First-principles data

| Crystal | Symmetry | Method | Result |
|---|---|---|---|
| AgZn6Ga | Amm2 | r2SCAN | nearest neighbours (Zn–Zn) 2.70 Å; nearest neighbours (Zn–Ga) 2.72 Å; nearest neighbours (Ag–Zn) 2.74 Å |
| trigonal NaInTiCl6 | P312 | r2SCAN+U+rVV10 | formation energy -1.6 eV/atom |
| Rb2HfF6 | P-3m1 | r2SCAN | elastic constant (C11) 50.9 GPa; elastic constant (C12) 20.0 GPa; elastic constant (C13) 18.3 GPa; elastic constant (C33) 40.6 GPa; elastic constant (C44) 15.7 GPa; elastic constant (C14) -2.2 GPa |
| triclinic C15H17IO3 | P-1 | r2SCAN+rVV10 shifted to the HSE06 gap | refractive index at long wavelengths 1.80; electronic permittivity 3.23; refractive index at 589 nm 1.84; birefringence at long wavelengths 0.144; birefringence at 589 nm 0.156; Abbe number 23 |
| CuZrTiSe4 | Imma | r2SCAN | elastic constant (C44) 30.0 GPa; elastic constant (C55) 34.8 GPa; elastic constant (C66) 25.9 GPa |
| orthorhombic Sc4AuSiN | Cmcm | r2SCAN | electrons per atom (filled shells, N 2p) 4.2; band centre from the Fermi level (filled shells, N 2p) -4.18 eV |
| tetragonal Y2Ir3PtSi4 | P-4m2 | r2SCAN | nearest neighbours (Ir–Si) 2.34 Å; nearest neighbours (Pt–Si) 2.46 Å; nearest neighbours (Y–Ir) 3.10 Å |
| rhombohedral KFe(SeO4)2 | R-3 | r2SCAN+U | electron effective mass 14.00 m_e |